Simulation summary

HSE run on silicon, Os_i, charge +1, spin 1/2, about D2d symmetry, nucleus: Si with 4 Si at 2.35 to 2.36 Å, 4.53 Å from the atom with the most spin, mean of 4 alike (remark: sensitive to the k-mesh; the isotropic part lacks core polarization) finished: principal ²⁹Si hyperfine value (smallest in size) = -20.7 MHz, principal ²⁹Si hyperfine value (middle in size) = -21.4 MHz, principal ²⁹Si hyperfine value (largest in size) = -27.6 MHz